Crystal; Symmetry; Functional; Result
monoclinic ordered YSc0.5In0.5N2; No. 10; DFT-PBE; electron effective mass 0.28 m_e
ZnSiN2; R3m; PBE+D4; compression modulus 178 GPa